Task: estimate the GGA-PBEsol result for MnCoGe(001) surface (space group No. 62) (3.5 Å film).
Answer: electron work function 4.5 eV

Q: What does SCAN0 give for Be6CdHgS8 (space group No. 216)?
A: The computed band-gap energy is 4.5 eV.

Task: estimate the MS-B86bl result for SnZnGe2O6 (space group No. 146).
Answer: density of states N(E) averaged over approximately E_F ± 0.4 eV 0.119 states/eV per atom

Task: estimate the HSE result for a neutral As antisite on the S site (site 1 of 2) in Y8As3PS4 (space group No. 166) (32-atom cell).
Answer: density of states N(E) averaged over approximately E_F ± 0.4 eV 0.261 states/eV per atom